Relaxed structures from a DFT study of one H2S molecule on free-standing monolayer h-BN with a triangular 16-atom hole (ten B and six N) whose 12 rim atoms are replaced by O; the relaxed defect's two sides differ

They can include metastable forms, forms that only their symmetry keeps from distorting, and reference structures, such as a clean host or a free molecule. Many lattices were held, and may come from another functional. Learned potentials proposed many of the starting structures, and made any amorphous part.

A sheet (54 B, 2 H, 46 N, 12 O and 1 S atoms), relaxed in r2SCAN+rVV10:
115
Lattice="19.9864 0 0 -9.9932 17.3087 0 0 0 14" pbc="T T F"
O 5.032 1.322 5.635
O -6.181 16.521 5.647
O 14.965 1.323 5.67
N 7.482 1.426 5.706
N 9.998 1.439 5.73
N 12.515 1.426 5.715
B 6.194 2.092 5.668
B 13.805 2.092 5.686
B 8.737 2.153 5.704
B 11.26 2.153 5.708
N 6.165 3.554 5.67
N 8.728 3.596 5.677
N 11.269 3.596 5.681
N 13.831 3.554 5.679
O -1.219 3.685 5.695
O 1.23 3.686 5.687
O 3.665 3.686 5.689
O 16.33 3.687 5.683
B -2.445 4.347 5.719
B 0.004 4.344 5.729
B 2.451 4.35 5.717
B 4.914 4.309 5.688
B 7.449 4.295 5.675
B 9.999 4.318 5.675
B 12.548 4.295 5.68
B 15.084 4.308 5.693
N 4.98 5.757 5.715
N 7.483 5.752 5.678
N 9.998 5.767 5.669
N 12.513 5.752 5.684
N 15.016 5.758 5.725
B 6.238 6.481 5.705
B 8.744 6.491 5.674
B 11.253 6.491 5.677
B 13.759 6.481 5.715
N 6.25 7.93 5.725
N 13.746 7.931 5.738
N 8.754 7.952 5.677
N 11.243 7.952 5.681
B 7.5 8.666 5.703
B 9.998 8.711 5.675
B 12.497 8.666 5.712
N 7.497 10.117 5.709
N 12.499 10.117 5.717
N 9.998 10.193 5.671
B 8.719 10.901 5.68
B 11.278 10.901 5.682
O 8.632 12.29 5.667
O 11.363 12.291 5.664
B -7.446 13.009 5.699
B 7.455 13.009 5.699
O -7.406 14.402 5.668
O 7.415 14.401 5.677
B -6.222 15.131 5.701
B 6.232 15.132 5.711
O 6.191 16.521 5.677
B -4.995 17.25 5.685
B 5.005 17.252 5.702
N -2.474 5.787 5.781
N 0.005 5.786 5.803
N 2.484 5.788 5.772
B -3.731 6.494 5.777
B -1.237 6.511 5.825
B 1.246 6.511 5.819
B 3.741 6.495 5.766
N -3.74 7.934 5.822
N 3.75 7.934 5.806
B -4.991 8.652 5.794
B 5 8.652 5.778
N -4.988 10.094 5.817
N 4.997 10.094 5.8
B -6.23 10.822 5.768
B 6.239 10.822 5.756
N -6.214 12.265 5.767
N 6.223 12.264 5.758
B -4.968 12.974 5.814
B 4.977 12.974 5.803
N -4.974 14.412 5.788
N 4.984 14.411 5.784
B -3.727 15.124 5.811
B 3.736 15.124 5.806
N -3.734 16.558 5.761
N -1.242 16.581 5.808
N 1.252 16.581 5.807
N 3.744 16.558 5.763
B -2.494 17.293 5.76
B 0.005 17.305 5.783
B 2.503 17.293 5.762
N -1.242 7.945 5.878
N 1.251 7.945 5.871
B -2.493 8.657 5.872
B 0.005 8.664 5.899
B 2.502 8.657 5.858
N -2.491 10.095 5.903
N 0.005 10.1 5.931
N 2.5 10.095 5.887
B -3.738 10.813 5.869
B -1.243 10.816 5.928
B 1.252 10.816 5.92
B 3.747 10.813 5.852
N -3.729 12.253 5.874
N -1.24 12.255 5.932
N 1.249 12.255 5.925
N 3.738 12.252 5.859
B -2.483 12.973 5.898
B 0.004 12.977 5.922
B 2.492 12.973 5.886
N -2.482 14.412 5.871
N 0.004 14.419 5.893
N 2.491 14.411 5.862
B -1.24 15.139 5.861
B 1.249 15.139 5.857
H 3.244 1.869 7.2
H 1.946 0.549 7.728
S 2.78 1.385 8.365

A sheet (54 B, 2 H, 46 N, 12 O and 1 S atoms), relaxed in r2SCAN+rVV10:
115
Lattice="19.9864 0 0 -9.9932 17.3087 0 0 0 14" pbc="T T F"
N -1.245 7.944 6.941
N 1.248 7.944 6.937
B -2.496 8.655 6.946
B 0.001 8.662 6.92
B 2.499 8.655 6.939
N -2.495 10.094 6.922
N 0.001 10.098 6.895
N 2.497 10.094 6.913
B -1.246 10.815 6.902
B 1.249 10.814 6.897
B 3.743 10.811 6.938
N -3.732 12.251 6.949
N -1.243 12.254 6.902
N 1.245 12.253 6.897
N 3.734 12.251 6.936
B -2.486 12.972 6.931
B 0.001 12.976 6.906
B 2.488 12.971 6.922
N 0.001 14.417 6.93
N 2.488 14.41 6.944
N -2.478 5.785 7.018
N 0.001 5.784 6.999
N 2.481 5.786 7.016
B -3.734 6.492 7.02
B -1.24 6.508 6.983
B 1.243 6.508 6.981
B 3.737 6.493 7.017
N -3.744 7.933 6.985
N 3.746 7.933 6.978
N 6.247 7.93 7.045
N 13.742 7.929 7.049
B -4.994 8.65 7.007
B 4.997 8.651 6.998
N -4.991 10.093 6.989
N 4.993 10.093 6.976
B -6.233 10.82 7.028
B -3.741 10.811 6.95
B 6.236 10.821 7.015
N -6.217 12.263 7.029
N 6.22 12.263 7.014
B -4.971 12.973 6.995
B 4.974 12.972 6.979
N -4.978 14.41 7.014
N -2.486 14.41 6.954
N 4.98 14.41 6.996
B -3.73 15.124 6.998
B -1.244 15.138 6.959
B 1.246 15.138 6.954
B 3.732 15.123 6.983
N -3.739 16.557 7.032
N -1.246 16.58 6.999
N 1.249 16.58 6.993
N 3.742 16.557 7.017
B -2.498 17.292 7.034
B 0.001 17.304 7.015
B 2.5 17.292 7.023
O 5.027 1.322 7.103
O 14.963 1.321 7.088
N 7.478 1.425 7.07
N 9.995 1.438 7.053
N 12.512 1.425 7.06
B 6.188 2.091 7.092
B 13.802 2.091 7.081
B 8.732 2.152 7.073
B 11.256 2.152 7.068
N 6.162 3.553 7.097
N 8.724 3.595 7.093
N 11.265 3.595 7.089
N 13.828 3.552 7.089
O -1.223 3.682 7.082
O 1.226 3.684 7.085
O 3.663 3.686 7.095
O 16.326 3.685 7.089
B -2.447 4.344 7.064
B 0.002 4.34 7.056
B 2.451 4.344 7.066
B 4.908 4.306 7.086
B 7.445 4.293 7.095
B 9.994 4.316 7.095
B 12.544 4.293 7.09
B 15.081 4.306 7.08
N 4.977 5.757 7.059
N 7.48 5.75 7.091
N 9.995 5.765 7.099
N 12.509 5.75 7.089
N 15.012 5.756 7.058
B 6.234 6.479 7.066
B 8.74 6.49 7.095
B 11.249 6.49 7.094
B 13.755 6.479 7.065
N 8.75 7.951 7.092
N 11.239 7.951 7.093
B 7.496 8.665 7.066
B 9.994 8.709 7.096
B 12.493 8.665 7.07
N 7.494 10.116 7.058
N 12.495 10.116 7.066
N 9.995 10.192 7.099
B 8.715 10.9 7.086
B 11.274 10.899 7.092
O 8.63 12.29 7.095
O 11.359 12.29 7.105
B -7.449 13.006 7.078
B 7.453 13.008 7.064
O -7.411 14.401 7.096
O 7.413 14.402 7.081
B -6.225 15.132 7.069
B 6.228 15.129 7.052
H 10.597 16.038 7.097
O -6.187 16.521 7.096
O 6.191 16.52 7.078
H 8.869 16.914 7.097
S -9.833 17.304 7.1
B -5.001 17.253 7.078
B 5.002 17.253 7.062
